Simulation summary

clean InP(110), neutral Sb atom on P's site, 1.47 nm² cell | HSE06-D3(BJ)//r2SCAN+rVV10 (remark: r2SCAN+rVV10 missed its lab check) | E_seg(6→surface), negative = favourable -0.60 eV | E_seg(6→2), negative = favourable -0.06 eV | segregation energy from the sixth atomic layer to the third atomic layer, negative if favourable -0.12 eV | E(layer 4) − E(layer 6) -0.02 eV